Computed values

optB88-vdW//rev-vdW-DF2 gives the elementary step Al(CH₃)₃* + RuCl₂(CO)₃* → Al(CH₃)₃Cl* + RuCl(CO)₃* on Al/Ru-terminated RuAl(110) (remark: this method puts whole depositions too far uphill) a reaction energy (each species adsorbed separately) of 0.09 eV.

r²SCAN+rVV10//rev-vdW-DF2 gives the reaction HfHCp(NH)* → HfH(NH)* + (Cp)* on Hf/N-terminated HfN(100) (remark: this method puts whole depositions too far uphill) a reaction energy (each species adsorbed separately) of 0.94 eV.